Calculated properties

β-Zr by PET-OMAD-S (machine-learned potential) -> E − E_hcp 61.10 meV per atom